Computed values

- orthorhombic Mg$_{3}$PAs in #25, -1.5% biaxial strain parallel to (010): PBEsol calculated smallest valence-to-conduction band gap at the same k-point 0.995 eV